First-principles data

[DFT (r2SCAN)] Ga2O3 (R-3c), corundum-type structure, in tension along [0001], other stresses relaxed: length of the most stretched Ga–O bond at 0% tensile strain = 2.076 Å, length of the most stretched Ga–O bond at 1% tensile strain = 2.080 Å, length of the most stretched Ga–O bond at 2.5% tensile strain = 2.086 Å, length of the most stretched Ga–O bond at 5% tensile strain = 2.097 Å, length of the most stretched Ga–O bond at 7.5% tensile strain = 2.112 Å, length of the most stretched Ga–O bond at 10% tensile strain = 2.129 Å